1. Ti2CoRuPt2Al2 (C222): DFT (PBEsol) (remark: doubtful: the cell and its end members may not have kept one structure) excess enthalpy over a mechanical mixture of I-4m2 TiCoPtAl and I-4m2 TiRuPtAl 9.820 meV/atom